Calculations on Al5As2Bi3 [R3m] with SG4 yield a volume per atom of 27.9 Å^3/atom. Calculations on indium tin antimonide (InSnSb2) [Cmmm] with DFT (LDA) yield a softest optical mode frequency at q = 0 (negative if unstable) of 26.89 cm^-1. Calculations on niobium tungsten oxide (NbWO4) [Pm] with vdW-DF2 yield a volume per atom of 12.9 Å^3/atom. Calculations on CaAlGa2 intermetallic [Cmcm] with DFT-PBEsol yield a volume per atom of 19.7 Å^3/atom. With PET-OMAD-S+D3(BJ) (machine-learned potential), we obtain for LiLaNBr [R3m] an enthalpy of formation of -1.45 eV atom⁻¹. With DFT-PBEsol, we obtain for GeSi2C3 [P3m1] a theoretical smallest direct gap of 2.952 eV. Calculations on BaAg4Sb2 [R-3m] with DFT-r2SCAN yield an enthalpy of formation of -0.39 eV atom⁻¹. Calculations on Ba2AlIn3Se4Te4 [Pm] with DFT-PBEsol yield an εs of 12.3. With WC, we obtain for scandium rubidium copper oxide (Sc3RbCu2O6) [C2/m] (remark: doubtful) a reciprocal of the direction-averaged inverse hole effective mass of 2.369 m_0. With HISS, we obtain for VNi intermetallic [P4/mmm] a volume per atom of 11.4 Å^3/atom. With EV93, we obtain for HfCuGa [Immm] a DOS within ~0.2 eV of EF of 0.619 states/eV per atom. With DSH, we obtain for Cd4Hg4S7Se [P3m1] a theoretical band gap of 1.21 eV.